First-principles data

With PBEsol on rescaled r2SCAN geometries, we obtain for Cl trapped at a vacancy of Al in RuAl (space group Pm-3m) (remark: not checked against measurements; the lone vacancy reconstructs, with one Ru atom moved from its own site to a site of Al) a log10 of the vacancy-to-host-atom ratio at which half of the chlorine is trapped at 100 °C of -59.7, a log10 of the vacancy-to-host-atom ratio at which half of the chlorine is trapped at 400 °C of -33.1 and a log10 of the vacancy-to-host-atom ratio at which half of the chlorine is trapped at 800 °C of -20.8.
With RPBE on rescaled r2SCAN geometries, we obtain for the bound vacancy–chlorine pair in iridium (space group Fm-3m, cubic) (remark: not checked against measurements; the small cell strains the interstitial, raising its energy) a log10 of the vacancy-to-host-atom ratio at which half of the chlorine is trapped at 100 °C of -72.3, a log10 of the vacancy-to-host-atom ratio at which half of the chlorine is trapped at 400 °C of -40.8 and a log10 of the vacancy-to-host-atom ratio at which half of the chlorine is trapped at 800 °C of -26.2.
Calculations on the V_Pt–Cl complex in platinum dialuminide (space group Fm-3m, cubic) with PBEsol on rescaled r2SCAN geometries (remark: not checked against measurements; a lower, broken-up form of the interstitial isn't counted) yield a log10 of the vacancy-to-host-atom ratio at which half of the chlorine is trapped at 100 °C of -49.5, a log10 of the vacancy-to-host-atom ratio at which half of the chlorine is trapped at 400 °C of -27.2 and a log10 of the vacancy-to-host-atom ratio at which half of the chlorine is trapped at 800 °C of -16.8.
With RPBE on rescaled r2SCAN geometries, we obtain for the V_Ru–Cl complex in ruthenium monosilicide (space group Pm-3m, cubic) (remark: not checked against measurements; the small cell strains the interstitial, raising its energy) a log10 of the vacancy-to-host-atom ratio at which half of the chlorine is trapped at 100 °C of -60.6, a log10 of the vacancy-to-host-atom ratio at which half of the chlorine is trapped at 400 °C of -34.3 and a log10 of the vacancy-to-host-atom ratio at which half of the chlorine is trapped at 800 °C of -22.1.
Calculations on the V_C–Cl complex in tantalum carbide (space group Fm-3m, cubic) with PBEsol on rescaled r2SCAN geometries (remark: not checked against measurements; the small cell strains the interstitial, raising its energy) yield a log10 of the vacancy-to-host-atom ratio at which half of the chlorine is trapped at 100 °C of -73.9, a log10 of the vacancy-to-host-atom ratio at which half of the chlorine is trapped at 400 °C of -40.6 and a log10 of the vacancy-to-host-atom ratio at which half of the chlorine is trapped at 800 °C of -25.2.
With r2SCAN+rVV10 on rescaled r2SCAN geometries, we obtain for the V_Ti–Cl complex in titanium nitride (space group Fm-3m, cubic) (remark: not checked against measurements; the small cell strains the interstitial, raising its energy) a log10 of the vacancy-to-host-atom ratio at which half of the chlorine is trapped at 100 °C of -38.3, a log10 of the vacancy-to-host-atom ratio at which half of the chlorine is trapped at 400 °C of -21.2 and a log10 of the vacancy-to-host-atom ratio at which half of the chlorine is trapped at 800 °C of -13.2.
With r2SCAN meta-GGA, we obtain for the bound vacancy–chlorine pair in rhodium (space group Fm-3m, cubic) (remark: not checked against measurements; the small cell strains the interstitial, raising its energy) a log10 of the vacancy-to-host-atom ratio at which half of the chlorine is trapped at 100 °C of -61.5, a log10 of the vacancy-to-host-atom ratio at which half of the chlorine is trapped at 400 °C of -35.1 and a log10 of the vacancy-to-host-atom ratio at which half of the chlorine is trapped at 800 °C of -22.9.
With r2SCAN meta-GGA, we obtain for the V_Mo–Cl complex in intermetallic Mo3Al (space group Pm-3n, cubic) (remark: not checked against measurements) a log10 of the vacancy-to-host-atom ratio at which half of the chlorine is trapped at 100 °C of -80.9, a log10 of the vacancy-to-host-atom ratio at which half of the chlorine is trapped at 400 °C of -45.4 and a log10 of the vacancy-to-host-atom ratio at which half of the chlorine is trapped at 800 °C of -29.0.
With r2SCAN meta-GGA, we obtain for the V_Os–Cl complex in intermetallic OsAl (space group Pm-3m, cubic) (remark: not checked against measurements) a log10 of the vacancy-to-host-atom ratio at which half of the chlorine is trapped at 100 °C of -62.3, a log10 of the vacancy-to-host-atom ratio at which half of the chlorine is trapped at 400 °C of -35.3 and a log10 of the vacancy-to-host-atom ratio at which half of the chlorine is trapped at 800 °C of -22.8.
Calculations on the V_N–Cl complex in tantalum nitride (space group P-62m, hexagonal) with RPBE on rescaled r2SCAN geometries (remark: not checked against measurements; the small cell strains the interstitial, raising its energy) yield a log10 of the vacancy-to-host-atom ratio at which half of the chlorine is trapped at 100 °C of -43.9, a log10 of the vacancy-to-host-atom ratio at which half of the chlorine is trapped at 400 °C of -24.2 and a log10 of the vacancy-to-host-atom ratio at which half of the chlorine is trapped at 800 °C of -15.0.
With r2SCAN+rVV10 on rescaled r2SCAN geometries, we obtain for the V_N–Cl complex in ditantalum nitride (space group P-31m, trigonal) (the lowest of the inequivalent N sites) (remark: not checked against measurements; the lowest interstitial has a host atom off its site, which may take a high barrier to reach) a log10 of the vacancy-to-host-atom ratio at which half of the chlorine is trapped at 100 °C of -33.9, a log10 of the vacancy-to-host-atom ratio at which half of the chlorine is trapped at 400 °C of -18.9 and a log10 of the vacancy-to-host-atom ratio at which half of the chlorine is trapped at 800 °C of -11.9.
Calculations on the V_Al–Cl complex in purple plague (space group Fm-3m, cubic) with r2SCAN meta-GGA (remark: not checked against measurements) yield a log10 of the vacancy-to-host-atom ratio at which half of the chlorine is trapped at 100 °C of -30.1, a log10 of the vacancy-to-host-atom ratio at which half of the chlorine is trapped at 400 °C of -16.5 and a log10 of the vacancy-to-host-atom ratio at which half of the chlorine is trapped at 800 °C of -10.1.